DFT results

1. TaCuGa₂ (P4/mmm): r2SCAN+SOC average DOS within approximately ±0.4 eV of the Fermi level 0.206 states/eV per atom